a single F adatom on Al(110) by r²SCAN+rVV10 -> nearest-neighbour distance to Al at the saddle point for the most facile hop 1.75 angstrom, elevation above the unadsorbed surface's outermost atom at the activated state of the easiest hop 1.45 angstrom, Bader charge at the saddle point of the lowest-barrier hop -0.97 e, absolute Hirshfeld spin moment of the adatom at the saddle point of the easiest hop 0.00 μ_B